First-principles data

Crystal & System & Theory & Remark & Result \\
\hline
In-Ga-O in the amorphous phase (In:Ga at. ratio 3:1) & Ga atom (bonded to 4 O; to 5 O without the defect; 2.29 Å from the defect) at an O vacancy (charge +2; the missing O was bonded to 2 In and 2 Ga; nearest metals Ga at 2.2 Å, Ga at 2.3 Å, In at 2.3 Å, In at 2.4 Å and Ga at 3.6 Å) & r2SCAN & not checked against measurements; a learned potential made the glass; without the cell's charged background, about 0.2 eV higher per unit of positive charge; with the core hole its sign may differ & Ga 1s XPS binding energy shift (initial-state approximation) referenced to the mean of all Ga sites in the defect-free film 0.01 eV; initial-state Ga 1s core-level shift (CLS) from the same atom's binding energy in the pristine structure 0.24 eV \\
the reaction SiI2N(CH3)2* → SiIN(CH3)2* + I* on Si/Ti-terminated C54-TiSi2(131) (axes a < b < c) & - & harmonic transition-state theory on optB88-vdW//rev-vdW-DF2 & the same calculation in rev-vdW-DF2 missed its lab check on barriers; a bond is so stretched that an adsorbate may be little more than its pieces; no saddle was found on the path & log10(k_rev/s⁻¹) at 300 °C, per site at unit coverages 1.7 \\